First-principles data

* Re-doped (11-21)[1-100] symmetric tilt GB in hcp Ru, one solute atom per 0.84 nm²: RPBE (remark: the same calculation in r2SCAN missed its lab check) segregation energy from a substitutional site in bulk Ru (negative if bound) (most stable site) -0.03 eV